DFT-r2SCAN predicts that a Ga atom (bonded to 4 O; 3.37 Å from the defect) at an O vacancy (charge 0; the missing O was bonded to 3 In and 1 Ga; nearest metals In at 1.7 Å, In at 2.0 Å, Ga at 2.2 Å, In at 2.7 Å and Ga at 3.3 Å) in amorphous In-Ga oxide (In:Ga = 2:1) (remark: such values missed their lab check; a learned potential made the glass; includes a lasting rearrangement of the glass) has a ⁷¹Ga quadrupole coupling C_Q (eQV_zz/h) of 26.1 MHz and a ηQ of 0.27.
r²SCAN+rVV10 predicts that acetic acid adsorbed on α-cristobalite SiO2(101) with 4.9 F per nm² (molecular adsorption, coverage 0.61 nm⁻²) (remark: not checked against measurements) has an adsorption energy (negative if bound) of -0.55 eV.
PBEsol ΔSCF on r²SCAN+rVV10 geometries gives a C atom (bonded to 3 H and C; C-C 1.49 Å) of gaseous acetylacetone (enol) (Hacac) (isolated gas-phase molecule) a C 1s binding energy (referenced to the vacuum level, calibrated to one measured line) of 291.20 eV and a C 1s CLS relative to C coordinated to 4 H in an isolated CH4 molecule of 0.36 eV.
DFT-r2SCAN gives HfO2:Bi (Pca2₁, 12.5% cation-site substitution, 3.12% of O sites vacant for charge balance) (stress-free, one SQS (Hf28Bi4O62), homogeneous switching, polar layers become spacers and spacers become polar) (remark: the same calculation in r2SCAN+rVV10 missed its lab check; real films switch at far lower fields) an intrinsic switching field from the maximum slope of the energy path, forward of 10.9 MV/cm and a theoretical intrinsic coercivity from the steepest slope of the polarization-reversal path, backward of 4.2 MV/cm.
r²SCAN+rVV10 predicts that single Ru atom on freestanding monolayer 1H-MoSe2 with one Mo and its six coordinating Se atoms removed (adsorbed state, 74-atom supercell of the sheet) has a highest occupied eigenvalue aligned to the electrostatic vacuum potential on the atom's side of -5.34 eV and a lowest unoccupied molecular orbital (LUMO) energy with respect to the vacuum on the atom's side of the sheet of -5.03 eV.
r²SCAN-D4/SMD//B3LYP-D4 predicts that aqueous Ga-P scission with HF2⁻ as the etching species (Ga(OH)2(H2O)-PH2 cluster for GaP) (3 additional explicit water molecules, 1 M etchant, pathway in which the metal first binds the incoming group) (remark: this method missed its lab check; the metal has fewer neighbors than in many solids, so may react far more easily than its film; the metal may hold too few waters; ωB97M-V's barriers on metals are below measured ones) has a free energy of activation ΔG_act (25 °C, max. rise from reactants or any prior minimum, even off-path) of 64.7 kJ mol⁻¹ and a log10 of the Eyring rate constant per bond (s⁻¹) at 25 °C and 1 M etchant of 1.5.
RPBE//r²SCAN+rVV10 predicts that the reaction AsH3(g) → AsH2* + H* (dissociative adsorption; AsH2 goes to the Ga atom and H to the Ge atom) at the two atoms of one dimer (bare Ge and bare Ga) on bare germanium (001) wafer surface, 2×1 reconstructed (2.56 nm² surface cell) (remark: not checked against measurements; the adsorbed state is at another site) has a ΔE_ads before reaction (negative if bound) of -0.19 eV.
HSE06 on r²SCAN geometries gives cubic gallium(III) arsenide (GaAs) (F-43m) (compression ∥ [110], all other σij = 0) (remark: not checked against measurements; a rough estimate, from a coarse k-mesh; in r2SCAN an instability sets in before the peak) a compressive strength of the perfect crystal (estimated at the strain of the r²SCAN stress peak) of 27.5 GPa.
r²SCAN+rVV10 on rescaled rev-vdW-DF2 geometries predicts that O in place of one N atom 2.4 Å below the N-terminated ε-TaN(10-11) surface (remark: the same calculation in rev-vdW-DF2 missed its lab check on pure metals; metastable, as the impurity lies lower away from the site) has a substitution energy (O taken from gaseous H2O minus H2, N returned to gaseous NH3 minus 3/2 H2) of 0.40 eV and a segregation energy ΔE_seg referenced to a like site 4.8 Å beneath the surface (negative values favour this site) of -0.02 eV.
DFT-r2SCAN predicts that an O atom (bonded to 1 In, 1 Ga and 1 Zn; 2.48 Å from the defect) at an O vacancy holding one H (charge -1; as H on metal; the missing O was bonded to 2 In and 2 Ga; nearest metals Ga at 2.1 Å, In at 2.4 Å, Ga at 2.4 Å, In at 2.8 Å and In at 3.2 Å) in non-crystalline InGaZnO4 formed by cooling at 270 kelvin per picosecond (remark: not checked against measurements; a learned potential made the glass; it may ionize in a larger cell; metals trap two of the electrons, and in HSE06 such forms are almost never as stable as charge +1; includes a lasting rearrangement of the glass; without the cell's charged background, about 0.2 eV higher per unit of positive charge; with the core hole its sign may differ) has an O 1s binding energy shift in the initial-state approximation, relative to the O mean in the pristine film of -0.39 eV and an initial-state ΔBE(O 1s) vs. the same atom without the defect of -0.11 eV.
DFT-r2SCAN gives H(i) in tetragonal rutile stannic oxide (charge +1, Cs symmetry, atom: the defect's H, with 1 O as neighbours) a H···O distance to the nearest acceptor that the O–H bond points toward of 2.06 Å, an O···O distance to the nearest acceptor that the O–H bond points toward of 3.03 Å and a ∠O–H···O (nearest acceptor faced by O–H) of 170 degrees.
r²SCAN-D4//ωB97X-D3(BJ) predicts that the gas-phase dissociative electron attachment e⁻ + SrCp → Sr + Cp⁻ (remark: not checked against measurements) has a 0 K thermochemical limit for the reaction of 1.52 eV.
DFT-HSE06 predicts that Sc on Mg's site in MgO (Fm-3m) (in its lowest form at each charge) (remark: not checked against measurements) has an isotropic elastic dipole in charge state +1 with the Fermi level at the VBM (positive for lattice expansion) of 4.6 eV.
DFT-r2SCAN predicts that an O atom (bonded to 1 In and 3 Zn; to 1 In and 2 Zn without the defect; 3.71 Å from the defect) at interstitial H (charge -1; as H on metal; nearest metals Zn at 1.6 Å, In at 1.9 Å, Zn at 2.4 Å, Zn at 2.7 Å and In at 2.8 Å) in a-In-Zn-O (cation ratio In:Zn = 1:1) (remark: such values missed their lab check; a learned potential made the glass; usually not the lowest form at this charge) has a NQCC C_Q for ¹⁷O of 3.15 MHz and a ηQ of 0.38.
PW6B95-D3(BJ)//ωB97X-D3(BJ) predicts that the gas-phase silylation PtCl2(CO)2 + SiH2Cl2 → Pt(SiHCl2)Cl(CO)2 + HCl (remark: not checked against measurements; a lower saddle may exist) has an enthalpy of the singlet transition state for step 1 of 2 relative to the separated reactants at 298 K of 117.9 kJ mol⁻¹.
ωB97X-D3(BJ) gives gaseous ReO3Me⁻ (doublet, anion of: methyltrioxorhenium) a maximum Hirshfeld spin population on a single O atom of 0.31 and a Hirshfeld spin population ρs(CH₃) of 0.04.